Q: What does HSE give for barium iridium oxide (BaIrO<sub>3</sub>) in C2/c?
A: The density of states within about 0.4 eV of the Fermi level is 0.391 states/eV per atom.